{"compound": "substitutional Si on the Ir site in amorphous Ir45Ta55", "system": "mean over sites", "method": "PBEsol on r2SCAN geometries", "remark": "not checked against measurements; a learned potential made the glass; only 1 site gave a value; sites were chosen for an easy hop of the host's atom", "dopant–vacancy pair binding energy, adjacent Ir vacancy, positive if attractive [eV]": 0.10, "vacancy exchange barrier with a neighboring Ir vacancy [eV]": 1.20}
{"compound": "substitutional Sn on the Ir site in amorphous Ir45Ta55", "system": "mean over sites", "method": "PBEsol on r2SCAN geometries", "remark": "not checked against measurements; a learned potential made the glass; only 2 sites gave a value; sites were chosen for an easy hop of the host's atom", "dopant–vacancy pair binding energy, adjacent Ir vacancy, positive if attractive [eV]": 0.06, "vacancy exchange barrier with a neighboring Ir vacancy [eV]": 0.44}